Computed values

Task: estimate the r2SCAN result for an O atom (bonded to 3 Ga; 2.59 Å from the defect) at an O vacancy (charge 0; the missing O was bonded to 1 Ga and 2 Zn; nearest metals Zn at 1.3 Å, Ga at 1.8 Å, Zn at 2.8 Å, Ga at 3.0 Å and Zn at 3.1 Å) in amorphous Ga-Zn-O with Ga:Zn = 2:1 (remark: not checked against measurements; a learned potential made the glass; includes a lasting rearrangement of the glass; with the core hole its sign may differ).
Answer: ΔE$_B$(O 1s, initial state) with respect to the pristine-film O average -1.09 eV and O 1s binding energy shift without final-state effects, relative to the same atom in the absence of the defect -0.46 eV

Q: What does transition-state theory on r2SCAN+rVV10 give for the reaction O-H* + HfCp2Me2 → O-Hf(C5H5)Me2* + CpH (HfCp2Me2 = bis(cyclopentadienyl)dimethylhafnium) at a full inhibitor layer of (dimethylamino)trimethylsilane (bound by SiMe3(NMe2) + H* → SiC3H9* + C2H7N; 2.5 per nm²) on amorphous HfO2 with 6.7 OH per nm² (1.19 nm² cell, gas at 10 Pa) (remark: not checked against measurements; from a constrained structure, not a true saddle; one patch of a glass that a learned potential made; with estimated vibrations)?
A: The log10 of the attempt frequency for reaction from the adsorbed state in s⁻¹ at 250 °C is 11.3 and the log10 k$_{fwd}$ (k$_{fwd}$ in s⁻¹, adsorbed reactant) at 250 °C is -12.5.

Task: estimate the PBEsol result for Ti_Hf in the Ti$_3$AlC(001)/m-HfO$_2$(001)/Ti$_3$AlC(001) stack (3.0 Å from the electrode surface plane at interface 1, coordinated by 6 O, 7.5×10¹³ cm⁻²) (remark: one site in one model).
Answer: Bader electrons gained by the electrode from the defect -0.17 and charge state of the Ti atom by Bader charge partitioning 1.91 e

Task: estimate the HSE06 (relaxed in HSE06) result for fluorine incorporated in place of oxygen in an amorphous In-Zn-O network (In-to-Zn ratio of 1 to 1) (first shell of the O site before the defect is introduced: Zn at 1.96 Å, In at 2.02 and 2.14 Å) (remark: a learned potential made the glass; not checked against measurements; one site in one model).
Answer: energy change on filling the oxygen vacancy from ½F$_2$ (charge 0 before and +1 after, Fermi level at the conduction band edge, negative if favourable) -4.51 eV and energy change on filling the oxygen vacancy from ½F$_2$ (charge +2 before and +1 after, Fermi level at the conduction band edge, negative if favourable) -4.33 eV

Q: What does r2SCAN give for wurtzite GaN with Zn on 8.33% of the cation sites and Hf on 8.33% of the cation sites ((0001) film at -2% biaxial strain, one quasi-random Ga40Zn4Hf4N48 cell) (remark: the same calculation in HSE06 missed its lab check)?
A: The calculated E$_g$ (counting any defect levels) is 2.0 eV.

Q: What does PBEsol ΔSCF on HSE06+D3(BJ) geometries give for an O atom (bonded to 1 H at 1.01 Å and 3 Hf at 2.23 to 2.28 Å; bonded to the added H; 3.7 Å into the amorphous HfO2 from the interface) at interstitial H (charge +1; 3.7 Å into the amorphous HfO2 from the interface) in a stack of amorphous HfO$_2$ on single-layer MoS$_2$ (remark: atoms' shifts narrowly missed their lab check; one small model of the interface)?
A: The O 1s binding energy shift relative to the average inside the defect-free amorphous HfO$_2$ is 1.09 eV, the initial-state O 1s CLS vs. the mean line of the defect-free a-HfO$_2$ interior is 0.65 eV and the final-state shift ΔE$_{FS}$(O 1s) vs. the mean line inside a-HfO$_2$ without the defect is 0.44 eV.

Q: What does PBEsol give for hydrogen in an interstitial position in beta-Si$_3$N$_4$ (charge state -1) (remark: its small supercell probably lowers the symmetry)?
A: The distance between H and its 4th closest N neighbour is 2.12 Å, the k$_{stretch}$(H–N) for the 4th nearest N is 3.5 eV/Å², the distance between H and its 5th closest N neighbour is 2.13 Å, the k$_{stretch}$(H–N) for the 5th nearest N is 4.4 eV/Å², the 3rd shortest H–Si interatomic distance is 2.25 Å and the H–Si stretching force constant for the 3rd nearest Si atom is -0.3 eV/Å².

Task: estimate the HSE06 ΔSCF on r2SCAN geometries result for an In atom (with a share of the trapped electrons; neighbours O at 2.14, 2.18, 2.29 and 2.54 Å; nearest metal In at 2.86 Å; 1.94 Å from the defect) at an O vacancy (charge 0; the missing O was bonded to 3 In; nearest metals In at 1.9 Å, In at 2.1 Å, In at 2.4 Å, Ga at 3.3 Å and Ga at 3.6 Å) in underdense amorphous InGaZnO$_4$ of density 4.75 g/cm³ (remark: not checked against measurements; a learned potential made the glass).
Answer: In 3d binding energy relative to the average for indium in the defect-free film 0.29 eV

Q: What does r2SCAN+rVV10 give for Zn-Hf co-doped wurtzite AlN with 16.7% Zn and 16.7% Hf on the cation sites ((0001) layer biaxially strained by -1%, one Al$_{32}$Zn$_8$Hf$_8$N$_{48}$ quasirandom cell, no configurational averaging) (remark: not checked against measurements)?
A: The c-axis longitudinal speed of sound under open-circuit conditions is 7.71 km/s.

Q: What does HSE06 ΔSCF give for an O atom (bonded to 3 Hf at 2.00 to 2.20 Å; 3.5 Å from the defect's centre; 4.3 Å into the amorphous HfO2 from the interface) at interstitial H (charge -1; 3.0 Å into the amorphous HfO2 from the interface) in a stack of all-amorphous HfO$_2$-on-SiO$_2$ stack (remark: atoms' shifts narrowly missed their lab check; one small model of the interface)?
A: The ΔE$_B$(O 1s) relative to the same atom in the defect-free system is -0.15 eV.

Task: estimate the ωB97M-V//ωB97X-D3(BJ) result for gaseous GaMe(vinyl) (name: methyl(vinyl)gallium).
Answer: cation energy change on optimisation from the neutral molecule's geometry -1.18 eV and ΔE$_{relax}$ (anion, neutral geometry → anion geometry) -0.45 eV

Task: estimate the HSE06 (partly with r2SCAN force constants) + T-matrix and Boltzmann transport result for a carbon atom occupying a beryllium lattice site in wurtzite BeO (q = +2, n$_{def}$ = 1 × 10²⁰ cm⁻³, no scattering by free carriers) (remark: the same calculation in r2SCAN missed its lab check on dopants that give free carriers; the defect's scattering is probably a little low).
Answer: average inverse phonon lifetime due to defects at 3 THz 0.21 ns⁻¹, average inverse phonon lifetime due to defects at 4 THz 0.79 ns⁻¹, average inverse phonon lifetime due to defects at 6 THz 6.4 ns⁻¹, average inverse phonon lifetime due to defects at 8 THz 37 ns⁻¹, average inverse phonon lifetime due to defects at 12 THz 170 ns⁻¹ and average inverse phonon lifetime due to defects at 16 THz 210 ns⁻¹

Q: What does scalar-relativistic r2SCAN give for an isolated neutral B–Ba atom pair (different orbitals for different spins, lowest state found)?
A: The S² expectation value at an internuclear distance of 0.15 Å is 0.75, the S² expectation value at an internuclear distance of 0.2 Å is 0.75, the S² expectation value at an internuclear distance of 0.25 Å is 0.75, the S² expectation value at an internuclear distance of 0.3 Å is 0.75, the S² expectation value at an internuclear distance of 0.35 Å is 0.75 and the S² expectation value at an internuclear distance of 0.4 Å is 0.75.

Q: What does transition-state theory with Eckart tunneling on PBE0-D3(BJ)//ωB97X-D3(BJ) give for the gas-phase reaction Ru(EtCp)2 + C6H5OH → Ru(OC6H5)(EtCp) + EtCpH (second reactant: a molecular model of a phenolic hydroxyl; surface modeled: an oxidised carbon mask, or a resist; EtCpH: 1-ethylcyclopentadiene) (remark: not checked against measurements)?
A: The log10 of the high-pressure-limit rate constant (cm³ molecule⁻¹ s⁻¹) at 100 °C is -40.4, the log10 of the high-pressure-limit rate constant (cm³ molecule⁻¹ s⁻¹) at 200 °C is -35.0, the log10 of the high-pressure-limit rate constant (cm³ molecule⁻¹ s⁻¹) at 300 °C is -31.6 and the log10 of the high-pressure-limit rate constant (cm³ molecule⁻¹ s⁻¹) at 400 °C is -29.2.

Task: estimate the CCSD(T)//ωB97X-D3(BJ) result for the gas-phase electron-impact dissociative ionization Si(OSiH$_3$) + e⁻ → SiH$_3$O⁺ (rearranged) + Si + 2e⁻ (remark: not checked against measurements).
Answer: thermochemical threshold at 0 K 11.38 eV

Task: estimate the PBEsol result for HfO$_2$ (polar orthorhombic, No. 29) doped with V on 3.12% of cation sites and N on 1.56% of anion sites (unstressed, disorder represented by a single Hf$_{31}$VO$_{63}$N quasirandom cell) (remark: not checked against measurements).
Answer: cell length a 5.232 Å, cell length b 5.008 Å and lattice parameter c 5.037 Å

Q: What does ωB97M-V//PBE0-D3(BJ) give for the gas-phase reaction P(tBu)3 → P(tBu)2 + tBu?
A: The BDE_298 is 229.6 kJ mol⁻¹, the reaction free energy at 298 K and 1 bar is 159 kJ mol⁻¹, the reaction free energy at 500 K and 1 bar is 112 kJ mol⁻¹ and the reaction free energy at 700 K and 1 bar is 66 kJ mol⁻¹.

Task: estimate the r2SCAN+rVV10 result for the reaction Si-O + HF → Si-F + H-O of one molecule with one Si-O bond in methyl-terminated OSG (SiCOH) with Me/Si = 1.0 (Si$_{22}$C$_{22}$O$_{33}$H$_{66}$ cell) (at one 1.63 Å bond picked for a low product, with the attacked Si bonded to 3 O and 1 C, and the leaving O to 2 Si at an angle of 135° to the bond, in the product) (remark: the glass is a bond-switching model).
Answer: Bader charge on Si at the site of attack 3.15 e, leaving O Bader charge -1.47 e, Bader charge of the molecule-derived F -0.86 e and Bader charge of the transferred hydrogen 0.65 e

Task: estimate the r2SCAN+rVV10 result for antipolar orthorhombic (Pbca) Hf0.5Zr0.5O2 with Ga on 6.25% of the cation sites and F on 3.12% of the anion sites (stress-free, one quasi-random Hf15Zr15Ga2O62F2 cell) (remark: not checked against measurements).
Answer: shortest pseudocubic lattice parameter 4.998 Å, intermediate pseudocubic lattice parameter 5.063 Å and largest of the three pseudocubic cell lengths 5.226 Å

Q: What does PBEsol ΔSCF on r2SCAN geometries give for a substitutional antimony atom complexed with nitrogen in an interstitial position in diamond cubic Si (charge 0, atom: N with 3 Si at 1.71 to 1.79 Å, part of the defect) (remark: such values missed their lab check; one k-point can split like atoms by about 0.3 eV)?
A: The N 1s core-level shift with respect to N_Si in the -1 charge state is -0.49 eV.

Task: estimate the r2SCAN-D4//PBE0-D3(BJ) result for the gas-phase reaction SeH(OMe) → Se + MeOH (remark: not checked against measurements).
Answer: heat of reaction at 298 K (ΔH, negative if exothermic) 103.0 kJ mol⁻¹

Q: What does ωB97M-V/SMD//B3LYP-D4 give for the aqueous cleavage of the Si-N bond of Si(OH)3-NH2 (a cluster model of silicon nitride) by H3PO4 (1 further explicit water, etchant at 1 mol/L, associative path) (remark: this method missed its lab check; ωB97M-V's Si-N barriers are far below those from measured etch rates)?
A: The Gibbs energy of activation at 25 °C taken as the largest increase from the reactants or any preceding minimum is 25.8 kJ mol⁻¹ and the log10 of the reaction rate per bond in 1/s from the Eyring equation at 25 °C with 1 M etchant is 8.3.

Q: What does RPBE give for a 5-atom Ag cluster on bare TiC(100) (lowest form found, unreacted with the surface) (remark: the same calculation in r2SCAN+rVV10 missed its lab check)?
A: The per-atom dissociation energy of the supported cluster into isolated adatoms is 0.48 eV, the E_(N−1) + E$_1$ − E$_N$ (adsorbed clusters and isolated adatom) is 0.47 eV, the excess energy per atom relative to the bulk metal is 0.51 eV, the per-atom atomisation energy of the adsorbed cluster into gas-phase atoms, leaving the clean slab is 1.50 eV and the splitting energy into 3-atom + 2-atom adsorbed clusters is 0.54 eV.

Task: estimate the RPBE result for diffusion of the Mo vacancy along the coincidence interface of tetragonal MoSi2(110) with β-Si3N4(0001) (matched at 3:1 surface cells, rotated by 29.9°, Si3N4 strained by 3.1% and 2.8%) (remark: the same calculation in r2SCAN missed its lab check; an idealized interface).
Answer: migration energy along [-111] 3.18 eV, in-plane hopping barrier perpendicular to [-111] 3.18 eV, lowest activation energy for migration along the boundary minus that in the bulk -2.15 eV and migration barrier in the easiest direction minus the bulk's, plus the segregation energy -3.99 eV

Task: estimate the ωB97M(2)//PBE0-D3(BJ) result for the gas-phase reaction TaF5(C2H4) → TaF5 + C2H4 (remark: not checked against measurements).
Answer: BDE_298 43.5 kJ mol⁻¹

Q: What does B2GP-PLYP-D3(BJ)//ωB97X-D3(BJ) give for gaseous ScH3 (name: scandium trihydride) (remark: not checked against measurements)?
A: The first vertical ionization energy is 10.01 eV, the adiabatic ionisation energy to the rearranged cation is 7.29 eV, the VEA is 0.58 eV, the adiabatic electron affinity is 0.81 eV and the E(neutral) − E(anion) at the anion's equilibrium geometry is 1.01 eV.

Q: What does transition-state theory on r2SCAN+rVV10 give for the reaction O-H* + O-TaCl4* → (O)2TaCl3* + HCl (later ligand exchange; following O-H* + TaCl5 → O-TaCl4* + HCl; the grafted Ta is bonded to one O and one OH of the surface) on a-SiO$_2$ with 4.1 OH/nm² (lateral cell area of 1.45 nm²) (remark: this method missed its lab check on barriers; a higher saddle may lie on the way; one patch of a glass that a learned potential made; the products lie above the transition state; the saddle may be that of another motion)?
A: The common logarithm of the reaction rate constant over the barrier (s⁻¹) at T = 100 °C is 7.4, the common logarithm of the reaction rate constant over the barrier (s⁻¹) at T = 200 °C is 8.5, the common logarithm of the reaction rate constant over the barrier (s⁻¹) at T = 300 °C is 9.2 and the common logarithm of the reaction rate constant over the barrier (s⁻¹) at T = 400 °C is 9.8.

Q: What does r2SCAN + T-matrix give for a rhodium atom occupying a silicon lattice site in beta-SiC (charge state +1) (remark: not checked against measurements; the defect's scattering is probably a little low; a weak resonance can come from the cell's size)?
A: The phonon frequency at the scattering resonance is 4.6 THz.

Task: estimate the CCSD(T)//ωB97X-D3(BJ) result for gaseous ReF4 (name: rhenium tetrafluoride) (remark: not checked against measurements; a large triples correction).
Answer: first vertical ionization energy 10.95 eV

Q: What does optB88-vdW//rev-vdW-DF2 give for the reaction Rh(acac)(CO)2(g) + Al(CH3)3(g) → RhAl(s) + CH3CCC(CH3)O(g) + C2H2(g) + 3 CO(g) + 4 H2(g) (acac: acetylacetonate) (remark: this method missed its lab check, putting depositions too far uphill)?
A: The ΔE$_{elec}$ of reaction is 6.34 eV, the Gibbs reaction energy at 200 °C, all gases at 1 bar each is 0.95 eV, the Gibbs reaction energy at 300 °C, all gases at 1 bar each is 0.03 eV and the Gibbs reaction energy at 400 °C, all gases at 1 bar each is -0.89 eV.

Q: What does PBEsol + non-self-consistent spin-orbit coupling on rescaled r2SCAN geometries give for a freestanding NW (wire axis ∥ [110], D = 1.09 nm) of Nb (Im-3m, #229) (24 atoms per unit cell, T = 300 K, transport along the wire axis) (remark: not checked against measurements; functionals differ widely on its moments; the k-mesh may miscount a channel)?
A: The ballistic conductance is 9.98 G₀, the ballistic conductance per unit cross-sectional area is 0.845 ×10¹⁵ S/m², the (G$_{bal}$/A)/(G$_{bal}$/A)_bulk is 0.442 and the conductivity relative to bulk at the same constant relaxation time is 0.265.

Task: estimate the PW6B95-D3(BJ)//ωB97X-D3(BJ) result for the prereaction complex for the ligand exchange Rh(CH$_2$CHCH$_2$)$_3$(g) + Al(C$_2$H$_5$)$_3$(g) → Rh(CH$_2$CHCH$_2$)$_2$(C$_2$H$_5$)(g) + Al(CH$_2$CHCH$_2$)(C$_2$H$_5$)$_2$(g) (S = 0) (remark: not checked against measurements).
Answer: H(298 K) − ΣH(free reactants, 298 K) -43.9 kJ mol⁻¹